ZB AlN containing 25% beryllium and 25% germanium (cation basis), fully relaxed Al24Be12Ge12N48 supercell, one special quasi-random structure | HSE06 on r2SCAN+rVV10 geometries (remark: not checked against measurements) | VBO vs. wurtzite phase, anion-site alignment -0.22 eV | lowest unoccupied level relative to that of the wurtzite phase, aligned at the anions -0.55 eV
ZB Al0.75Sc0.25N containing 8.33% magnesium and 8.33% silicon (cation basis), fully relaxed Al28Sc12Si4Mg4N48 supercell, one special quasi-random structure | HSE06 on r2SCAN+rVV10 geometries (remark: not checked against measurements) | VBO vs. wurtzite phase, anion-site alignment 0.03 eV | lowest unoccupied level relative to that of the wurtzite phase, aligned at the anions -0.46 eV
Ca/Si co-doped rocksalt Al0.75Sc0.25N with 2.08% Ca and 2.08% Si on the cation sites, fully relaxed Al34Sc12SiCaN48 supercell, one special quasi-random structure | HSE06 on r2SCAN+rVV10 geometries (remark: not checked against measurements) | VBO vs. wurtzite phase, anion-site alignment 1.11 eV | lowest unoccupied level relative to that of the wurtzite phase, aligned at the anions -0.82 eV